{"compound": "Mn5B2As", "space_group": "I4/mcm, No. 140", "method": "r2SCAN", "net magnetization [T]": 1.52, "spin polarization ratio at the Fermi level [%]": 30}
{"compound": "Tl3Y2AcSe6", "space_group": "C2/m, No. 12", "method": "r2SCAN+rVV10", "calculated smallest same-k valence-to-conduction gap with SOC [eV]": 1.81}
{"compound": "CaLa2YTe4", "space_group": "P2/m", "method": "r2SCAN+rVV10", "average atomic basin volume of calcium from Bader analysis [Å3]": 14.3, "average atomic basin volume of lanthanum from Bader analysis [Å3]": 25.0, "average atomic basin volume of yttrium from Bader analysis [Å3]": 17.5, "average atomic basin volume of tellurium from Bader analysis [Å3]": 43.3}
{"compound": "ordered Rb0.5K0.5NaTe", "space_group": "P4mm, No. 99", "method": "r2SCAN+rVV10", "per-atom electron population of the occupied Rb(4p) states": 6.0, "band center ε_4p − E_VBM of occupied Rb states [eV]": -10.84, "per-atom electron population of the occupied K(3p) states": 6.0, "band center ε_3p − E_VBM of occupied K states [eV]": -13.84, "per-atom electron population of the occupied Te(5s) states": 1.8, "band center ε_5s − E_VBM of occupied Te states [eV]": -9.11}